Calculated properties

| Crystal | Space group | Case | Method | Remark | Result | experiment |
|---|---|---|---|---|---|---|
| Hf4AuGaN2 | P-6m2 | - | OFR2 | - | calculated band gap 0.00 eV | - |
| Nb₄V₂Mo₃ | P-3m1 | - | r2SCAN meta-GGA | - | phonon-limited resistivity at 300 K 16.8 μΩ cm | - |
| Ti₂PdAu | Fm-3m | with the lattice vectors of Sc₂PdAu | TM | - | magnetic moment 0.57 μB per atom | - |
| Ga₃AlAs₄ | P-43m | with the lattice vectors of Ga₃AlP₄ | CAM-B3LYP | - | calculated smallest direct gap 4.519 eV | Ga0.75Al0.25As (alloy, F-43m): band gap = 1.81 eV (film, 300 K, direct, reflectivity) |
| RuPt | P4/mmm | +5.4% [100]/[001] shear strain | r2SCAN meta-GGA | - | density of states within about 0.2 eV of the Fermi level 1.342 states/eV per atom; mean Fermi velocity 4.804 10⁵ m/s; energy relative to the unstrained cell 28.27 meV/atom; shear stress 11.32 GPa | - |
| BeCdSi₂P₄ | I-4 | with the lattice vectors of BeZnSi₂P₄ | r2SCAN meta-GGA | - | mean distance to the nearest neighbour 2.215 Å; mean distance from the Cd site to its 4 nearest neighbours 2.451 Å | - |
| Cu₂CrS₄ | P-42m | -1% equibiaxial strain in (001) | DFT-LDA | - | calculated smallest direct gap 0.336 eV | - |
| Sc₃C | R-3c | with the lattice vectors of Sc₃O | r2SCAN meta-GGA | doubtful | phonon-limited resistivity at 300 K 226.4 μΩ cm | - |
| HfMoZrCN₂ | Cmcm | - | DFT (PBEsol) | - | formation energy -1.08 eV per atom | - |
| CuNbO₃ | C2/m | +1% equibiaxial strain in (001) | HSE06 hybrid DFT | - | longest distance from Nb to its first shell of neighbours 2.200 Å; strain normal to the (001) plane -0.407 % | - |
| SrTe | P63/mmc | +2.4% uniaxial strain along [11-20] | r2SCAN meta-GGA | - | energy relative to the unstrained cell 2.900 meV/atom; uniaxial stress, positive in tension 1.034 GPa | - |
| Sn₂WS₅Se | P3m1 | - | r²SCAN+rVV10 | - | calculated band gap 0.00 eV | - |
| Pb3O4 | Pbam | +1.5% uniaxial strain along [010] | r²SCANh | - | calculated smallest direct gap 2.555 eV | - |
| IrSn2 | I4/mcm | - | DFT (PBEsol) | - | resistivity times mean free path, ρλ (along c) 20.43 10⁻¹⁶ Ω m² | - |
| Li₂In₂TeSe₃ | C2 | - | MACE-MPA-0 (machine-learned potential) | without LO-TO splitting | highest zone-center phonon 325 cm⁻¹ | - |
| Tl₂SCl₆ | Fm-3m | - | PET-OMAD-S (machine-learned potential) | - | volume 24.7 Å³ per atom | - |